Computed values

* RbAuO (I4/mmm), (001) surface plane, top layer RbAuO, then RbAuO, from the bulk band edges: r²SCAN ionization energy 3.9 eV
* BaSr4O5 (C2/m), neutral O vacancy, site 2c at 0 0 0.5, O-rich: r²SCAN unrelaxed formation energy 6.96 eV, change of net moment 0.0 μB
* CaTiF$_{5}$ (C2/c), (001) surface plane, top layer half a layer of CaF, then F, from the bulk band edges: HSE ionization energy 6.6 eV
* Ca$_{2}$Ni$_{3}$O$_{8}$ (C2/m), (310) surface plane, top layer O, then O and Ni: r²SCAN+U surface energy 1.4 J/m2